{"formula": "AlCo", "sg": "Pm-3m, #221", "case": "freestanding 1 nm thick membrane with (110) surface orientation, made, number of atomic layers: 5, T: 300 K, transport axis: [001]", "xc": "RPBE on rescaled PBEsol geometries", "remark": "not checked against measurements", "Sharvin conductance per unit width [G₀/nm]": 10.2, "area-normalized ballistic conductance [×10¹⁵ S/m²]": 0.779, "Sharvin conductance per unit area relative to the bulk value": 1.67, "conductivity normalised by its bulk value at the same constant τ": 1.30}